Task: estimate the SG4 result for In4PAs3 (space group R-3m).
Answer: DOS within ~0.2 eV of E$_F$ 0.550 states/eV per atom

Task: estimate the hybrid DFT (HSE06) result for the (11-20) ScSnO$_2$ surface (space group R-3m, no. 166) (8.0 Å slab).
Answer: DOS within ~0.2 eV of E$_F$ 0.054 states/eV per atom